First-principles data

We ran HSE on N on C's site with added H near the interface of nitrided SiO2 on the polar faces of 4H-SiC (6.4 Å into the 4H-SiC from interface 1, the Si face, (0001), of 4H-SiC against nitrided SiO2) (remark: one site in one model; a metastable level; the passivant doesn't stay bonded at the defect; its depth differs with its charge; this method missed its lab check) and found that its E(+2/+1) − EV in terms of the 4H-SiC valence band edge is 1.86 eV.